First-principles data

Crystal; Space group; Method; Electron effective mass m* [m0]
HTeO3; Pna21; r2SCAN+rVV10; 5.30
BiSr2Cs2Sb; P4mm; r2SCAN+rVV10; 0.23
Ca3CeTh2P6; C2/m; r2SCAN+rVV10; 8.30
CrMgBO4; Pnma; r2SCAN+U; 8.20
SnSeS; P63mc; r2SCAN+rVV10; 0.35
C17H16ClNO2; P-1; r2SCAN+rVV10; 3.80
TiPaNaO5; C2/c; DFT (r2SCAN); 26.00
Al22Mg7O40; Cm; DFT (r2SCAN); 0.60
C14H10N2O; P21; r2SCAN+rVV10; 4.90
piemontite (Ca2MnAl2Si3O13H); -; r2SCAN+U; 14.00
MgBaS2; P21/c; r2SCAN+rVV10; 0.98
Ca2YOsO6; P21/c; DFT (r2SCAN); 1.20
Sr11C2N10; P42/mnm; DFT (r2SCAN); 0.49
C9H17NO3; P21; r2SCAN+rVV10; 12.00
SrHgBe2F8; C2/m; DFT (r2SCAN); 1.10
SnMg2Rb3Br9; P-3m1; r2SCAN+rVV10; 0.35